Simulation summary

Within mBEEF, the point defect Hf_{V}^× (site 1 of 4) in Hf-V-W compound HfV8W3 (No. 156) (36-site supercell, all Δμ = 0 relative to the elemental phases) (remark: doubtful: it includes the strain energy of another functional's geometry) is found to have an energy of formation of 1.02 eV.

The point defect Sb_{Te} in WMo3Se6Te2 (No. 25) (1 of 4 replaced) was studied in DD-RSH-CAM (remark: doubtful: a hybrid seldom loses a moment, so this one has probably kept a false state from its start), where its computed widest gap in the density of states around E_F equals 0.838 eV, its computed ε(lowest unoccupied) − ε(highest occupied) equals 0.000 eV, its total spin moment m_s of the cell equals 0.000 μ_B and its maximum atom-resolved spin moment equals 0.000 μ_B.

Within hybrid DFT (HSE06), a neutral Se vacancy (site 3 of 3) in Cd2Hg2Se3Te (P1) (32-atom cell) is found to have a computed widest gap in the density of states around E_F of 1.273 eV and a computed ε(lowest unoccupied) − ε(highest occupied) of 1.273 eV.

Within hybrid DFT (HSE06), the (010) facet of CuPS (No. 62) (film thickness 8.8 Å) is found to have a computed bandgap energy of 0.00 eV.

the Yb-Zn-Sn compound YbZnSn (No. 186) was studied in hybrid DFT (HSE06) (remark: doubtful: it includes the strain energy of another functional's geometry), where its formation energy equals -0.54 eV atom⁻¹.

Within rVV10, a 2D slab of OsO2Cl2 (No. 139) (2L) (remark: doubtful: the cells may be in different spin or electronic states, so their differences needn't come from the stated change) is found to have a maximum atom-resolved spin moment of 0.000 μ_B.

Within PET-OMat-S (machine-learned potential), the point defect Sn_{In} (site 2 of 3) in Ni-Au-In-Bi compound Ni6AuIn4Bi (No. 187) (1 of 12 replaced) is found to have a ΔE_sub of -0.11 eV.

Within DFT (r2SCAN), the point defect V_{Ag}^× (site 6 of 7) in Ag-Ga-Sn compound Ag14GaSn (No. 38) (32-atom supercell) is found to have a near-Fermi-level density of states (DOS, window half-width ≈ 0.4 eV) of 0.274 states/eV per atom.

The (110) facet of Pt-Ni compound Pt3Ni (No. 47) (film thickness 6.6 Å) was studied in r2SCAN+rVV10 (remark: doubtful: it includes the strain energy of another functional's geometry), where its surface energy σ equals 2.09 J/m2.

Within mBEEF, the (110) facet of Ba-Mg-Bi compound Ba2MgBi2 (No. 36) (film thickness 19.2 Å) is found to have a computed lowest direct bandgap of 0.764 eV.

LaScAgGa (F-43m) was studied in DFT (PBEsol), where its elastic modulus C44 equals 22.50 GPa, its ν_H equals 0.378, its polycrystalline P-wave velocity equals 3.798 km/s, its aggregate shear-wave velocity V_S equals 1.684 km/s and its elastic-constant Debye temperature T_D equals 199.4 K.

Te substituting for Se in HfZr3S6Se2 (P2/m) (25% Te) was studied in optB88-vdW, where its computed ε(lowest unoccupied) − ε(highest occupied) equals 0.198 eV.

the calcium lanthanum silver selenide CaLaAgSe3 (No. 11) was studied in hybrid DFT (HSE06), where its unit-cell edge length a equals 8.557 Å, its lattice constant b equals 4.192 Å, its cell parameter along the c axis equals 9.264 Å, its mass density equals 5.334 g/cm^3, its mean NN distance equals 2.846 Å and its lattice angle β of the conventional cell equals 101.1 deg.

Within SevenNet-l3i5+D3(BJ) (machine-learned potential), the Ba-Sr-Pt compound BaSrPt (No. 216) is found to have a shear modulus (VRH average) of 9.98 GPa, a Young's modulus E in the Hill approximation of 27.12 GPa, an elastic modulus C11 of 62.22 GPa, an elastic modulus C12 of 16.87 GPa, an elastic modulus C44 of 5.34 GPa and a ν_H of 0.359.

The point defect Ba_{La} (site 2 of 2) in lanthanum yttrium scandium oxide La2YScO6 (No. 146) (1 of 6 replaced) was studied in DFT (PBEsol), where its ΔE_sub equals 3.97 eV.

The (001) facet of lutetium dodecaboride (No. 225) (film thickness 7.4 Å) was studied in DFT (r2SCAN), where its mean NN distance equals 1.744 Å, its film thickness measured between the outermost atomic centers equals 6.015 Å and its separation of the closest pair of atoms equals 1.642 Å.